When tetragonal Hf0.5Zr0.5O2 in P42/nmc with Gd at 6.25% and Ge at 3.12% of the cation sites and O vacancies at 1.56% of the O sites for charge neutrality (fully relaxed, single Zr15Hf14Gd2GeO63 SQS) is calculated with r2SCAN+rVV10, the mean Born effective charge of Gd is 4.06 e, the mean Born effective charge of Hf is 5.29 e, the mean Born effective charge of Zr is 5.34 e, the mean Born effective charge of Ge is 3.84 e and the mean Born effective charge of O is -2.64 e.